DFT results

Formula & Case & Functional & Remark & Result \\
\hline
gaseous AlH(tBu) & name: (tert-butyl)hydridoaluminium & ωB97M-V//ωB97X-D3(BJ) & - & adiabatic ionisation energy 6.26 eV \\
gaseous [GaH3]2 & name: gallium trihydride dimer & B2GP-PLYP-D3(BJ)//ωB97X-D3(BJ) & not checked against measurements & ionization energy (adiabatic, cation in loosely held pieces) 8.89 eV; adiabatic electron affinity EA_ad (anion undergoes rearrangement) 0.61 eV; E(neutral) − E(anion) at the rearranged anion geometry 2.95 eV \\
gaseous FeBr(CO)4 & name: bromotetracarbonyliron & PBE0-D3(BJ)//ωB97X-D3(BJ) & not checked against measurements; a ground state's spin is unsure & adiabatic ionisation energy 8.20 eV \\
gaseous NiO & name: nickel monoxide & ωB97M-V//ωB97X-D3(BJ) & the double hybrid and the other functionals disagree & adiabatic ionisation energy 9.08 eV \\
gaseous Sn(NEtMe)3 & name: tris(ethylmethylamido)tin & ωB97M-V//ωB97X-D3(BJ) & not checked against measurements; the ion is at best metastable & adiabatic ionisation energy 6.05 eV \\
gaseous PdF3 & name: palladium trifluoride & CCSD(T)//ωB97X-D3(BJ) & not checked against measurements; a ground state's spin is unsure & adiabatic ionisation energy 12.33 eV \\
gaseous CH3CCCH2 & - & ωB97M-V//ωB97X-D3(BJ) & not checked against measurements & adiabatic ionisation energy 7.81 eV \\
gaseous RhOCl & name: chlorooxorhodium & CCSD(T)//ωB97X-D3(BJ) & not checked against measurements; a ground state's spin is unsure; spin-contaminated & adiabatic ionisation energy 9.95 eV \\
gaseous AlMe2(NHMe) & name: dimethyl(methylamido)aluminium & B2GP-PLYP-D3(BJ)//ωB97X-D3(BJ) & not checked against measurements & adiabatic ionisation energy 8.21 eV \\
gaseous SiClI3 & name: chlorotriiodosilane & ωB97M-V//ωB97X-D3(BJ) & not checked against measurements & IP_ad (cation rearranges during geometry optimization) 9.29 eV; vertical electron affinity (VEA) 0.58 eV; AEA 1.67 eV; vertical detachment energy of the anion 2.75 eV \\
gaseous MoI5 & name: molybdenum pentaiodide & ωB97M-V//ωB97X-D3(BJ) & not checked against measurements; a ground state's spin is unsure & IP_ad (cation rearranges during geometry optimization) 8.15 eV \\
gaseous InCl(NEtMe) & name: chloro(ethylmethylamido)indium & ωB97M-V//ωB97X-D3(BJ) & not checked against measurements; the ion is at best metastable & IP_ad (cation rearranges during geometry optimization) 7.01 eV \\
gaseous AsClBr2 & name: dibromochloroarsine & ωB97M-V//ωB97X-D3(BJ) & not checked against measurements & adiabatic ionisation energy 9.94 eV; vertical electron affinity (VEA) 0.49 eV; AEA 1.98 eV; vertical detachment energy of the anion 4.01 eV \\
gaseous MoMeF4 & name: tetrafluoro(methyl)molybdenum & r²SCAN-D4//ωB97X-D3(BJ) & not checked against measurements; a ground state's spin is unsure & adiabatic ionisation energy 8.97 eV \\
gaseous InCl(dmae) & name: chloro(2-dimethylaminoethoxo)indium & ωB97M-V//ωB97X-D3(BJ) & not checked against measurements & adiabatic ionisation energy 6.51 eV \\
gaseous ZrI3 & name: zirconium triiodide & PBE0-D3(BJ)//ωB97X-D3(BJ) & not checked against measurements & adiabatic ionisation energy 7.35 eV \\
gaseous SnH(NCMe) & name: (acetonitrile)hydridotin & ωB97M-V//ωB97X-D3(BJ) & not checked against measurements & adiabatic ionisation energy 5.81 eV \\
gaseous PH2(iPr) & name: isopropylphosphine & CCSD(T)//ωB97X-D3(BJ) & not checked against measurements & adiabatic ionisation energy 8.72 eV \\
gaseous HfF3(NMe2) & name: (dimethylamido)trifluorohafnium & PBE0-D3(BJ)//ωB97X-D3(BJ) & not checked against measurements; a structure keeps a stray imaginary mode & adiabatic ionisation energy 8.42 eV \\
gaseous BMe(NH2)2 & name: diamino(methyl)borane & CCSD(T)//ωB97X-D3(BJ) & not checked against measurements & adiabatic ionisation energy 9.18 eV \\
gaseous SeEt2 & name: diethylselenium & ωB97M-V//ωB97X-D3(BJ) & not checked against measurements & adiabatic ionisation energy 7.98 eV \\
gaseous COBr & name: bromooxocarbon & PBE0-D3(BJ)//ωB97X-D3(BJ) & - & adiabatic ionisation energy 8.36 eV \\
gaseous GeHI & name: iodogermylene & ωB97M-V//ωB97X-D3(BJ) & not checked against measurements & adiabatic ionisation energy 8.93 eV; AEA 1.52 eV \\
gaseous Ga(CH2Ph)Cl2 & name: (benzyl)dichlorogallium & r²SCAN-D4//ωB97X-D3(BJ) & not checked against measurements & adiabatic ionisation energy 8.23 eV; AEA 1.53 eV; vertical detachment energy of the anion 2.60 eV \\
gaseous VO(OiPr) & name: isopropoxooxovanadium & B2GP-PLYP-D3(BJ)//ωB97X-D3(BJ) & not checked against measurements & adiabatic ionisation energy 7.14 eV; vertical electron affinity (VEA) 1.06 eV; AEA 1.22 eV; vertical detachment energy of the anion 1.31 eV \\
gaseous Rh(NH2)2 & name: diamidorhodium & ωB97M-V//ωB97X-D3(BJ) & not checked against measurements; a ground state's spin is unsure; spin-contaminated & adiabatic ionisation energy 7.78 eV \\
gaseous SnCl3(OiPr) & name: trichloro(isopropoxo)tin & r²SCAN-D4//ωB97X-D3(BJ) & not checked against measurements; the ion is at best metastable & adiabatic ionisation energy 9.38 eV \\
gaseous RuF3Cl & name: chlorotrifluororuthenium & ωB97M-V//ωB97X-D3(BJ) & not checked against measurements; a ground state's spin is unsure & adiabatic ionisation energy 10.82 eV; vertical electron affinity (VEA) 4.19 eV; AEA 4.67 eV \\
gaseous RhI & name: rhodium monoiodide & r²SCAN-D4//ωB97X-D3(BJ) & not checked against measurements; includes a large, rough spin-orbit shift; a ground state's spin is unsure & adiabatic ionisation energy 8.12 eV \\
gaseous BClBr & name: bromochloroboron & B2GP-PLYP-D3(BJ)//ωB97X-D3(BJ) & - & adiabatic ionisation energy 7.18 eV \\
gaseous Sn(O)Me2 & name: dimethyloxotin & B2GP-PLYP-D3(BJ)//ωB97X-D3(BJ) & not checked against measurements; the ion is at best metastable & adiabatic ionisation energy 8.33 eV \\
gaseous MoO2 & name: molybdenum dioxide & B2GP-PLYP-D3(BJ)//ωB97X-D3(BJ) & this method's mean absolute error is over its lab check's limit; spin-contaminated & adiabatic ionisation energy 8.60 eV \\